Calculated properties

Ba2PtIrSb2 (P-6m2) / DFT (PBEsol) / DOS within ~0.2 eV of E_F 0.913 states/eV per atom / G_H 22.17 GPa / polycrystalline Young's modulus (Hill) 60.04 GPa / C11 132.5 GPa / C12 99.02 GPa / C13 35.64 GPa